Simulation summary

| Crystal | Symmetry | Theory | Lightness (L*) | CIELAB a* | CIELAB b* | CIELAB chroma C* |
|---|---|---|---|---|---|---|
| tetragonal Sc2MgAl | No. 123 | r2SCAN | 82 | -2 | 2 | 3 |
| orthorhombic Ba3Ga2Pb2 | No. 71 | r2SCAN | 76 | -2 | 5 | 5 |
| La3Al | Pmmn | r2SCAN | 85 | -2 | 1 | 2 |
| tetragonal LaMg6Ga2 | No. 123 | r2SCAN | 88 | 0.00 | -2 | 2 |
| CaScPd2 | P4/mmm | r2SCAN | 78 | 7 | 13 | 14 |
| tetragonal YZrMn4Ge4 | No. 123 | r2SCAN | 73 | 2 | 1 | 3 |
| trigonal Sr2PdIn6 | No. 164 | r2SCAN | 84 | 3 | 8 | 9 |
| Zr2Tc | Cmcm | r2SCAN | 78 | -1 | -2 | 2 |
| orthorhombic Ru6Ga5Sb | No. 71 | r2SCAN | 70 | -7 | -5 | 9 |
| orthorhombic BaPdGa3 | No. 63 | r2SCAN | 80 | -1 | 14 | 14 |
| monoclinic Zr3PdGa3 | No. 12 | r2SCAN | 74 | 2 | 4 | 4 |
| orthorhombic PdPtZn | No. 65 | r2SCAN | 81 | 0.00 | 4 | 4 |
| orthorhombic Nb11W | No. 71 | r2SCAN | 79 | 2 | -1 | 2 |
| tetragonal SrCa2MgPd | No. 123 | r2SCAN | 83 | -1 | 11 | 11 |
| orthorhombic ZrRhGe | No. 62 | r2SCAN | 75 | 4 | 1 | 4 |
| cubic Ba2InHfO6 | No. 225 | r2SCAN | 25 | 3 | -12 | 12 |